Simulation summary

[HSE06 hybrid DFT] α-Al2O3 [R-3c], Fe on Al's site, charge +2, spin 3/2, about C3 symmetry, nucleus: Al with 6 O at 1.85 to 1.95 Å, 3.3 Å from the atom with the most spin, mean of 3 alike (remark: the isotropic part lacks core polarization): a_iso(²⁷Al) = 0.61 MHz, ²⁷Al anisotropic hyperfine constant b (A∥ = a + 2b) = 0.72 MHz
[PBEsol on HSE06 geometries] AlN, Ge_N, charge 0, spin 1/2, about C1 symmetry, nucleus: Al with 3 N at 1.88 to 1.89 Å and 1 Ge at 2.26 Å, 2.26 Å from the atom with the most spin (remark: the isotropic part lacks core polarization): a_iso(²⁷Al) = -10.8 MHz, ²⁷Al anisotropic hyperfine constant b (A∥ = a + 2b) = 0.61 MHz